LAK on r2SCAN geometries predicts that an O atom (bonded to 4 Ga; 3.33 Å from the defect) at an O vacancy holding one H (charge -1; as H on metal; the missing O was bonded to 3 Ga; nearest metals Ga at 1.6 Å, Ga at 1.7 Å, Ga at 2.2 Å, Ga at 3.2 Å and Ga at 3.3 Å) in amorphous Ga-Zn oxide (Ga:Zn = 5:1) (remark: such values missed their lab check; a learned potential made the glass; metals trap two of the electrons) has a C_Q(¹⁷O) of -2.23 MHz.

r2SCAN meta-GGA predicts that wurtzite AlN with Mg on 8.33% of the cation sites and Zr on 8.33% of the cation sites ((0001) film at +3% biaxial strain, one quasi-random Al40Mg4Zr4N48 cell, uniform polarization reversal through the layered hexagonal structure) (remark: the same calculation in r2SCAN+rVV10 missed its lab check; real films switch at far lower fields) has an ideal coercive field from the steepest point of the switching energy profile, forward of 16.6 MV/cm and an intrinsic coercive field from max. dE/dP along the path, backward switching of 16.6 MV/cm.